monoclinic Hg<sub>3</sub>Zn<sub>5</sub>S<sub>4</sub>Te<sub>4</sub> (Pm), neutral vacant mercury site (next to 4 S), 32-atom cell / r2SCAN+rVV10+SOC / calculated gap between the highest occupied and lowest unoccupied levels 0.000 eV